DFT results

[r2SCAN meta-GGA] Sc8FeAg2 [C2/m, monoclinic]: theoretical E_gap = 0.0 eV
[HSE06 hybrid DFT] Ba3Nb6Si4O26 [P-62m]: theoretical E_gap = 3.9 eV